Computed values

BeGeTeO6 in P42nm, tetragonal was studied in r2SCAN, where its total magnetic moment per atom equals 0.00 μ_B/atom. Within r2SCAN+rVV10, thallium tantalum selenide in I-43m, cubic is found to have a total magnetic moment per atom of 0.00 μ_B/atom. Sc2SnSbTe2 in P-4m2, tetragonal was studied in r2SCAN+rVV10, where its total magnetic moment per atom equals 0.00 μ_B/atom. Within r2SCAN+U, FePt2SbO8 in Immm, orthorhombic is found to have a total magnetic moment per atom of 0.00 μ_B/atom.